crystal	space group	case	theory	result
Ba3Mg4La	P4/mmm	(110) surface, 5.9 Å film	HSE	work function 2.7 eV
AgAlZr	P6₃/mmc, no. 194	-	HSE	density of states within about 0.2 eV of the Fermi level 0.712 states/eV per atom